HSE06 gives Si4AsN3O2 [P1] a ΔEf of -1.34 eV/atom.

evGW0@r2SCAN predicts that a S-on-Se substitution in MgCdZn2Se4 [I-42m] (sublattice concentration 1/16) has a calculated max. energy gap near EF of 2.591 eV and a calculated energy gap between occupied and unoccupied states of 2.591 eV.

PET-OMat-S (machine-learned potential) gives a Ru-on-W substitution in D019 WIr3 (sublattice concentration 1/6) a ΔE_sub of 1.79 eV.

r²SCAN gives Ti substituting for Mo in A15 Mo3Ge [Pm-3n] (1 in 24) a lattice constant a of 4.933 angstrom, a ⟨d⟩ from the doped site to its 14 NNs of 2.861 angstrom and a relative change in volume per atom of -0.071 %.